First-principles data

tetragonal SrBaTi2N4 (P4mm) by DFT (PBEsol) (remark: doubtful) -> static ε_r 34.6
rhombohedral Ca4N2ClI (R-3m), (11-20) biaxial strain, ε_∥ = +2.4%, ε_⊥ = 0 by hybrid DFT (HSE06) -> softest optical mode frequency at q = 0 (negative if unstable) 53.02 cm-1
trigonal HgCd5S2Te4 (P3m1) by DFT (PBEsol) -> VRH shear modulus G 13.60 GPa, polycrystalline Young's modulus (Hill) 37.08 GPa, single-crystal elastic constant C11 63.40 GPa, single-crystal elastic constant C12 37.77 GPa, single-crystal elastic constant C13 31.99 GPa, single-crystal elastic constant C33 75.79 GPa
orthorhombic GaAlSb2 (Pmm2) by DFT (r2SCAN) -> ΔH_f -0.25 eV/atom
TiZrSSe3 (P3m1), on the lattice of TiPtSSe3 by r2SCAN+rVV10 -> density of states within about 0.2 eV of the Fermi energy 0.135 states/eV per atom
rhombohedral Sn2AsSe (R-3m) by hybrid DFT (HSE06) (remark: doubtful: it includes the strain energy of another functional's geometry) -> ΔH_f -0.16 eV/atom
hexagonal diamond Si, applied [1-100]–[0001] shear of +3% by DFT-LDA -> energy relative to the unstrained structure 2.660 meV per atom, stress in shear 1.434 GPa
orthorhombic WInO4 (Cmmm), +3% isotropic strain within the (001) plane by PET-MAD-S 1.6 (machine-learned potential) -> softest optical mode frequency at q = 0 (negative if unstable) 121.5 cm-1
Cs3AsS3 (R3m) by DFT (r2SCAN) -> ΔH_f -1.11 eV/atom
tetragonal B2PAs (P-4m2), applied [100]–[001] shear of +4.5% by DFT (r2SCAN) -> softest optical mode frequency at q = 0 (negative if unstable) 260.6 cm-1, average lattice thermal conductivity at 300 K 363.5 W m⁻¹ K⁻¹, κ_ph(300 K) perpendicular to the c axis 393.9 W m⁻¹ K⁻¹, c-axis phonon thermal conductivity κ_ph at T = 300 K 302.9 W m⁻¹ K⁻¹, average lattice thermal conductivity of the isotopically pure crystal at 300 K 387.8 W m⁻¹ K⁻¹
orthorhombic Ti6NbV2Zn3 (Cmmm) by optB88-vdW -> density of states within about 0.4 eV of the Fermi energy 1.356 states/eV per atom
rhombohedral FrYSe2 (R-3m) by DFT (PBEsol) -> V/N 32.0 Å^3/atom
triclinic Sn2Ge7CSi2 (P1) by SevenNet-0 (machine-learned potential) -> V/N 22.4 Å^3/atom
trigonal Sr2CdO3 (P-3m1) by DFT (PBEsol) -> calculated energy band gap 2.17 eV
cubic Ti2NbPt (Fm-3m) by hybrid DFT (HSE06) (remark: without LO-TO splitting) -> maximum zone-center phonon frequency (no LO-TO splitting) 237 cm-1
tetragonal ZrSn2CuN (P4/mmm) by PET-OMAD-S (machine-learned potential) -> single-crystal elastic constant C11 110.8 GPa, single-crystal elastic constant C12 56.33 GPa, single-crystal elastic constant C13 56.37 GPa, single-crystal elastic constant C33 310.4 GPa, single-crystal elastic constant C44 -21.15 GPa